When the anatase modification of TiO₂ (film with +1% equibiaxial strain in the (001) plane, I41/amd symmetry, undistorted anatase axes ordered a ≤ b) is calculated with PBEsol (remark: not checked against measurements), the cell length a is 3.807 angstrom, the lattice parameter b is 3.807 angstrom, the length of lattice vector c is 9.413 angstrom and the volume per f.u. is 34.11 Å^3.
We ran r2SCAN on the Σ35 (513)[11-2] symmetric tilt grain boundary in fcc Ag (remark: not checked against measurements) and found that its interfacial work of separation is 1.74 J/m2.
When Cd on Al's site in alpha-Al2O3 (R-3c) (charge -1, no free-carrier scattering, 1e20 defects/cm³, averaged over directions) is calculated with PBEsol (partly with r²SCAN force constants) + T-matrix and Boltzmann transport (remark: the same calculation in r2SCAN missed its lab check on dopants that give free carriers; the defect's scattering is probably a little low; may not be converged in the phonon mesh), the lattice thermal conductivity κL at 200 K is 41.4 W m-1 K-1, the lattice thermal conductivity κL at 400 K is 19.6 W m-1 K-1 and the lattice thermal conductivity κL at 600 K is 13.5 W m-1 K-1.
When interstitial Cl in amorphous InGaZnO4 (cooled at 3 K/ps) (charge -1, as a chloride ion, with Cl bonded to Ga at 2.56 Å, Zn at 2.78 Å, Zn at 2.79 Å) is calculated with r2SCAN (remark: a learned potential made the glass), the harmonic wavenumber of the highest localised defect vibration (host immobilised) is 241 1/cm and the Bader partial charge on that chlorine is -0.71 e.
We ran r2SCAN on an H atom (neighbours In at 1.81 Å (which has 4 O), Zn at 1.92 Å (4 O); nearest O at 2.49 and 2.74 Å; H at 2.24 Å) at an O vacancy holding two H (charge 0; as two H on metals; the missing O was bonded to 2 In, 1 Ga and 1 Zn; nearest metals Zn at 1.9 Å, Ga at 2.1 Å, In at 2.5 Å, In at 3.1 Å and In at 3.6 Å) in amorphous In-Ga-Zn oxide (In:Ga:Zn = 3:2:1) (remark: such values missed their lab check, which had only other elements; a learned potential made the glass) and found that its ²H QCC (C_Q) is 0.063 MHz and its EFG tensor asymmetry is 0.05.
When Al in place of one Co atom 2.1 Å below the Al/Co-terminated CoAl(110) surface is calculated with rev-vdW-DF2, the Al height above the topmost atoms of the clean surface is -1.82 angstrom, the deviation of the aluminum atom from the regular lattice position is 0.32 angstrom, the distance between Al and the closest Co atom is 2.49 angstrom, the distance of the aluminum atom from the nearest neighboring aluminum atom is 2.57 angstrom, the atoms-in-molecules (AIM) charge of aluminum is 0.94 e and the max. host atom displacement is 0.39 angstrom.
When a Zn atom (neighbours O at 1.88, 1.92 and 1.97 Å; nearest metal In at 3.00 Å; 2.42 Å from the defect) at an O vacancy (charge +1; the missing O was bonded to 1 In and 2 Zn; nearest metals Zn at 1.9 Å, In at 2.0 Å, Zn at 2.4 Å, Zn at 2.8 Å and In at 3.4 Å) in amorphous In-Ga-Zn oxide (In:Ga:Zn = 1:1:2) is calculated with HSE06 on r²SCAN geometries (remark: not checked against measurements; a learned potential made the glass; the isotropic part lacks core polarization; this form is never the stable one in HSE06), the Fermi contact term a_iso for ⁶⁷Zn is 21.9 MHz, the ⁶⁷Zn hyperfine tensor eigenvalue closest to zero is 18.9 MHz, the intermediate-magnitude principal value of the ⁶⁷Zn hyperfine tensor is 20.3 MHz and the ⁶⁷Zn hyperfine principal value (largest in magnitude) is 26.7 MHz.
When the gas-phase ion-pair formation e⁻ + BH2(iPr) → BH(iPr)⁺ (rearranged) + H⁻ + e⁻ is calculated with B2GP-PLYP-D3(BJ)//ωB97X-D3(BJ) (remark: not checked against measurements), the thermochemical threshold Eth(0 K) is 10.47 eV.
We ran r²SCAN on r²SCAN+rVV10 geometries on the Ti-site Fe dopant–oxygen vacancy complex at the 180° (100) domain wall in tetragonal BaTiO₃ (biaxially clamped to SrTiO₃ along a and b, one defect of charge +1 per 65 Å² of wall, on sites (0.5, 0.5, 0.5) and (0.5, 0.5, 0) of the nonpolar prototype cell, wall translated as a flat plane) (remark: not checked against measurements; the defect partly reverses its neighbours; uncorrected for its images' field, which can attract the wall) and found that its easier-direction activation barrier for a domain-wall step across the defect is 0.146 eV, its barrier to the wall stepping through the defect in the less favourable direction is 0.147 eV, its overall barrier to wall passage through the defect, lower-barrier direction is 0.335 eV and its overall migration barrier of the domain wall past the defect in the harder direction is 0.363 eV.
We ran HSE06 on r²SCAN+rVV10 geometries on a free-standing ZrO₂ slab (parent phase: polar orthorhombic Pca21, orientation: (111), cation layers: 2) (Ps along c, 1 × (F⁻ adsorbed on the + face, F replacing O on the − face) per cell of area 46 Å²) (remark: not checked against measurements; the k-mesh can miss a band edge) and found that its electron affinity (EA) based on the bulk conduction band edge, on the face with positive polarisation charge is 3.05 eV and its electron affinity of the P− face measured from the bulk EC is 2.42 eV.
We ran r²SCAN+rVV10 on wurtzite ZnO with Si on 4.17% of the cation sites and compensating vacancies on 4.17% of the cation sites (stress-free, one quasi-random Zn44Si2O48 cell) (remark: this method missed its lab check) and found that its ordinary component of the high-frequency dielectric tensor, E ⊥ c is 4.15 and its electronic dielectric constant along [0001] is 4.21.
We ran rev-vdW-DF2 on the surface reaction Al(CH₃CH(CH₂)CH₃)(acac)(ads) → Al(CH₃CH(CH₂)CH₃)(ads) + acac(ads) on IrAl(110) with Al/Ir termination (acac: acetylacetonate) (remark: the saddle has no imaginary mode on a rigid slab; the surface itself rearranges) and found that its aluminum-oxygen distance in the activated complex (bond being broken) is 2.82 angstrom, its q_Bader(ads) at the TS is -0.64 e and its ZPE correction to the forward barrier is -0.02 eV.
We ran transition-state theory on r²SCAN+rVV10 on the reaction H2(g) + CH3* → H* + CH4(g) (exchange with a surface group; the molecule's H atom bonds to the surface group's C atom, and the rest of the molecule stays on the surface) at a surface Ga atom on otherwise clean GaN(10-10) (a neighbouring N bears H, 1.32 nm² cell) (remark: not checked against measurements) and found that its lg(r/s⁻¹) per free surface site, gas → TS, 1 Torr, 700 °C is -1.8, its lg(r/s⁻¹) per free surface site, gas → TS, 1 Torr, 900 °C is -1.0 and its lg(r/s⁻¹) per free surface site, gas → TS, 1 Torr, 1100 °C is -0.3.
When the reaction Hf(hfac)2* + 2 F* → Hf vacancy + HfF2(hfac)2(g) at a top Hf atom (originally bonded to 6 F) on amorphous HfF4 (1.39 nm² cell) is calculated with rev-vdW-DF2//r²SCAN+rVV10 (remark: not checked against measurements; a state may be metastable; one site of one small amorphous model), the energy change on desorption of the etch product is 2.32 eV.
When the reaction Al(acac)* + F* + Hacac(g) → Al(acac)2* + HF(g) at a top Al atom (originally bonded to 5 F) on AlF₃ in amorphous form (lateral cell area of 1.39 nm²) is calculated with r²SCAN+rVV10 (remark: not checked against measurements; crowded by its periodic images; one site of one small amorphous model), the ligand-uptake reaction energy is -0.58 eV.
We ran PBEsol + dilute-defect thermodynamics with r²SCAN vibrations on a Ti vacancy in Al₃Ti (I4/mmm, tetragonal) (D0₂₂ phase) (remark: the same calculation in r2SCAN missed its lab check on diffusion in compounds) and found that its log10 ceq (per lattice site) at 400 °C, stoichiometric composition is -10.8, its lg cd at thermal equilibrium, 400 °C, +0.2 at.% Al off stoichiometry, cd per lattice site is -5.9 and its lg cd at thermal equilibrium, 400 °C, +0.2 at.% Ti off stoichiometry, cd per lattice site is -15.7.
We ran r²SCAN ΔSCF on r²SCAN+rVV10 geometries on a C atom (in CO; bonded to O, and to 3 Rh of the surface) of reacted Co(CO)3(NO) (split into C2CoNO3 (on Rh) and CO (on Rh)) on pristine rhodium (111) substrate (adsorbed at an areal density of 1.01/nm²) (remark: not checked against measurements; other products may be lower) and found that its binding-energy shift ΔEb of the C 1s photoemission peak after adding the work function of the surface without adsorbates, taking C attached to O and Co in gas-phase Co(CO)₃(NO) as zero is -3.49 eV, its initial-state part of the C 1s shift (relative to C bonded to O and Co in gaseous Co(CO)3(NO), after adding the adsorbate-free surface's work function) is -0.25 eV and its final-state (screening) part of the C 1s shift (relative to C bonded to O and Co in gaseous Co(CO)3(NO), after adding the adsorbate-free surface's work function) is -3.24 eV.
When the reaction HBr(g) → Br(surface) + 1/2 H2(g) on initially bare Pt(111), after adsorbing 15.0 Br per nm² (0.80 nm² cell) is calculated with r²SCAN+rVV10 (remark: this method missed its lab check; a rebuilt layer, which a real surface needn't reach; r2SCAN+rVV10's magnetism here may be an artefact), the integral reaction energy at this coverage, averaged from zero coverage is -0.55 eV.
We ran RPBE ΔSCF on r²SCAN+rVV10 geometries on a surface W atom (bonded to H and 10 W; level with the adsorbate-free surface's top heavy atom; one of 2 alike) beside reacted MeSH (split into CH3S (on W) and H (on W)) on pristine tungsten (110) substrate (adsorbed at an areal density of 0.88/nm²) (remark: its lab check passed, but had no case like this; other products may be lower) and found that its W 4f7/2 XPS peak position on a Fermi-referenced binding-energy scale calibrated with one measured line is 31.20 eV and its W 4f7/2 chemical shift referenced to the substrate's own W 4f7/2 line is -0.19 eV.
We ran r²SCAN-D4//ωB97X-D3(BJ) on the gas-phase dissociation GeMeI2 → GeI2 + CH3 (remark: not checked against measurements) and found that its dissociation energy at 0 K is 1.38 eV.
We ran HSE06 on self-localized holes in the peroxide configuration (q = +2) in an amorphous In-Ga-O network with 1 In to every 1 Ga (within a few angstroms of one oxygen site at the valence band top, originally bonded to gallium at 1.85 Å and indium at 2.02 and 2.22 Å, Fermi level at the conduction band bottom, relative to the film without the defect) (remark: a learned potential made the glass; not checked against measurements, and a related check on crystals missed; one site in one model) and found that its defect formation energy E^f[X^q] for q = +2 is 2.71 eV.
We ran r²SCAN+rVV10 on the short-circuited W(110)/Pca2_1-Hf₀.₅Zr₀.₅O₂(001)/W(110) heterostructure (8 cation planes thick, ordered alloy, bcc W strained to fit the film, abrupt single-domain model, polarization counted from cubic fluorite, with W in place of all the outermost cations and 1 O added for each outermost cation at its top interface, polarized away from the top interface) (remark: not checked against measurements; the film became distorted at an interface) and found that its electron barrier shift ΔΦe at the upper interface (nonstoichiometric minus stoichiometric) is 0.66 eV.
We ran PBE0-D3(BJ)//ωB97X-D3(BJ) on CoH(CO)₄ → Co(CO)₄ + H (gas phase) (remark: not checked against measurements; the double hybrid and the other functionals disagree) and found that its dissociation energy at 0 K is 2.43 eV.
We ran a collision-limit estimate on ωB97M(2)//PBE0-D3(BJ) on the gas-phase reaction [Ag(OtBu)]2 → 2 Ag(OtBu) (remark: not checked against measurements) and found that its log10 of an upper bound on the high-pressure rate constant in s⁻¹ at 200 °C is -2.1, its log10 of an upper bound on the high-pressure rate constant in s⁻¹ at 300 °C is 1.7 and its log10 of an upper bound on the high-pressure rate constant in s⁻¹ at 400 °C is 4.3.